GeLaNi₂Sb(1 1 0) surface (space group P4/nmm, tetragonal), 6.4 Å thick layer by DFT (PBEsol) -> surface energy σ 1.4 J m⁻²